{"compound": "SrCaSe₄", "space_group": "P4/nbm", "system": "at the lattice parameters of SrCaTe₄", "method": "HSE", "calculated energy band gap [eV]": 1.57}
{"compound": "Mg₂MnIBr₅", "space_group": "Cm", "system": "magnetic ordering: ferromagnetic", "method": "HSE", "calculated energy band gap [eV]": 4.41}
{"compound": "Ca₂TeCl₂", "space_group": "P-3m1", "method": "r2SCAN+rVV10", "formation energy per atom [eV/atom]": -2.41}
{"compound": "CoPd₂Zn", "space_group": "P4mm", "system": "+0.75% isotropic strain within the (001) plane", "method": "r²SCAN", "density of electronic states g(E) within roughly 0.2 eV on either side of the Fermi level [states/eV per atom]": 0.538, "⟨vF⟩ [10⁵ m/s]": 4.209, "spin polarization ratio near the Fermi energy [%]": -31.68, "largest local magnetic moment (spin contribution) [Bohr magnetons]": 1.942, "μ_orb of the most magnetic element [Bohr magnetons]": 0.095, "energy relative to the unstrained structure [meV atom⁻¹]": 0.904}
{"compound": "CaCdPH", "space_group": "P6₃mc", "system": "+2% isotropic strain within the (0001) plane", "method": "GGA-PBEsol", "calculated energy band gap [eV]": 1.08}
{"compound": "Ge₂W₂S₃Se₅", "space_group": "P3m1", "method": "rev-vdW-DF2", "formation energy per atom [eV/atom]": -0.29}
{"compound": "Pb₃ZnSTe₃", "space_group": "R3m", "method": "r2SCANh", "calculated smallest direct gap [eV]": 1.904, "optical transition energy (median) [eV]": 4.425}
{"compound": "As4Te3", "space_group": "R-3m", "system": "-1.6% biaxial strain in the (0001) plane", "method": "r²SCAN", "energy relative to the unstrained structure [meV atom⁻¹]": 3.457, "average in-plane stress (tensile positive) [GPa]": -1.235}
{"compound": "Fe3PtNi4", "space_group": "Pmmm", "system": "-1% uniaxial strain along [100]", "method": "EAM (force field)", "V/N [Å^3/atom]": 11.3}
{"compound": "TiNbCu₈", "space_group": "P4/m", "method": "HSE", "density of electronic states g(E) within roughly 0.2 eV on either side of the Fermi level [states/eV per atom]": 0.455}
{"compound": "Sc₂MnFeIr₂Al₂", "space_group": "P-4m2", "method": "HSE", "net spin moment [μ_B/atom]": 0.43}
{"compound": "GaIn₄As₂Sb₃", "space_group": "I-4m2", "method": "MACE-MPA-0 (machine-learned potential)", "V/N [Å^3/atom]": 32.2}
{"compound": "Cu₂TeSe₆", "space_group": "P-31m", "method": "HSE", "wavenumber of the lowest-lying optical phonon at the Brillouin zone centre (negative if imaginary) [1/cm]": 11.89}
{"compound": "FeN3O3Br", "space_group": "P63mc", "system": "at 3 GPa", "method": "HSE06+D3", "relative volume variation [%]": -16.30}
{"compound": "MgIr₂Ge₂", "space_group": "Pmmn", "method": "HSE", "calculated energy band gap [eV]": 0.00}
{"compound": "Ba₂LaAcO₄I₂", "space_group": "Amm2", "method": "GGA-PBEsol", "strong-absorption onset (α = 10 μm⁻¹) [eV]": 4.345, "R at 589 nm [%]": 15.23, "refractive index at 589 nm": 2.280, "imaginary refractive index (589 nm)": 0.000, "refractive index at 193 nm": 2.179, "imaginary refractive index (193 nm)": 1.551}
{"compound": "LiSmCu₂P₂", "space_group": "P-3m1", "method": "BEEF-vdW", "density of electronic states g(E) within roughly 0.2 eV on either side of the Fermi level [states/eV per atom]": 1.373, "spin polarization ratio near the Fermi energy [%]": 83.70, "largest local magnetic moment (spin contribution) [Bohr magnetons]": 5.329}
{"compound": "MoH3F3", "space_group": "R3m", "system": "at 8 GPa", "method": "DD-RSH-CAM", "calculated energy band gap [eV]": 5.78}
{"compound": "C₃H₉ClPb", "space_group": "P2₁/m", "system": "external pressure of 4 GPa", "method": "HSE06+D3", "calculated smallest direct gap [eV]": 5.385}
{"compound": "Ta₂MoSe₄Te₂", "space_group": "P-6m2", "method": "r2SCAN+rVV10", "density of electronic states g(E) within roughly 0.2 eV on either side of the Fermi level [states/eV per atom]": 0.648}
{"compound": "PtCu8", "space_group": "I4/mmm", "method": "WC", "density of electronic states g(E) within roughly 0.2 eV on either side of the Fermi level [states/eV per atom]": 0.303}
{"compound": "CoPt7", "space_group": "Fm-3m", "method": "HSE", "net spin moment [μ_B/atom]": 0.67}
{"compound": "CuPtNi₂Al₂", "space_group": "Amm2", "system": "uniaxially strained by +1.6% along [001], zero transverse strain", "method": "SCAN+rVV10", "density of electronic states g(E) within roughly 0.2 eV on either side of the Fermi level [states/eV per atom]": 0.413}
{"compound": "Na₂ScCoO₄", "space_group": "P2/m", "method": "r²SCAN", "average distance from the Co site to its 6 nearest neighbors [Å]": 1.995}